We ran RPBE//r²SCAN+rVV10 on the reaction CH3* + H* → CH4(g) (recombinative desorption) at two neighbouring top atoms (Si-CH3 and Si-H) on Si(111) (rest of the surface covered with H) (in-plane supercell area of 1.15 nm²) (remark: r2SCAN+rVV10 missed its lab check on barriers; a state with two lone dangling bonds may have a lower, spin-polarized form) and found that its activation energy is 2.99 eV and its activation barrier for the reverse reaction, starting from the adsorbed products is 1.22 eV.

When the etch step (*O)SiF3 + HCl(g) + H2O(g) → *OH + H2O(g) + SiClF3(g) (HCl breaking the last Si-O back bond, with H2O as the proton's relay; once the site has reacted with 1 HF) on hydroxylated (0001) surface of α-quartz SiO2 with 9.7 geminal Si-OH groups per nm² (simulation cell of 1.44 nm²) is calculated with r²SCAN+rVV10 (remark: this method missed its lab check on barriers; a proton is already shared or passed in the adsorbed state), the ΔE‡ relative to the adsorbed reactants is 1.31 eV.

We ran r²SCAN+rVV10 on the reaction PH* → P* + H* (decomposition of an adsorbed fragment; the group's H moves to a surface Ge atom that is bonded to its site) bridging neighbouring atoms of two dimers in one row (Ge and Ge) on Ge-terminated Si(001)-(2×1), clean apart from the reaction site, with Ge as the top atomic layer (A = 2.36 nm² per surface cell) (remark: this method missed its lab check on barriers; other bonds change too; the path was followed in a higher electronic state; the surface rearranged as it relaxed) and found that its activation energy from the start of the reaction path is 1.24 eV and its reverse barrier is 0.75 eV.

We ran r²SCAN+rVV10 on the etch step CCl4(g) → CCl3 (near the surface, with no covalent bond to it) + Cl (on 1 Si), where the CCl3 is held as a cation (CCl4 breaking its C-Cl bond) on pristine (0001) facet of β-phase Si3N4 (simulation cell of 1.50 nm²) (remark: not checked against measurements; no saddle was found; the barrier from the intact adsorbed state is unknown; the surface is metastable, as it has a lower form) and found that its activation energy relative to the start of the reaction path is 0.00 eV.